First-principles data

## UAgLiTe3 [Cmcm]
r2SCAN+rVV10 shifted to the HSE06 gap results
refractive index at 589 nm for light polarized along a: 3.80
refractive index at 589 nm for light polarized along b: 3.36
index of refraction for c-polarized light (589 nm): 3.20

## Tl2SHBr [P21/m]
r2SCAN + SOC results
spin splitting of the valence band: 0.00 meV
valence-band spin-splitting strength αv: 0.00 eV Å
SOC-induced conduction-band spin splitting: 0.00 meV
conduction-band spin-splitting constant α: 0.00 eV Å

## Sr5V3O12F [P63/m]
r²SCAN results
elastic tensor component C11: 119 GPa
elastic tensor component C12: 47.2 GPa
elastic tensor component C13: 51.2 GPa
elastic tensor component C33: 152 GPa
elastic tensor component C44: 28.7 GPa

## Sr2PaO4 [Pbam]
r²SCAN results
mean Bader atomic volume of strontium: 17.3 Å3
mean Bader atomic volume of protactinium: 17.9 Å3
mean Bader atomic volume of oxygen: 15.9 Å3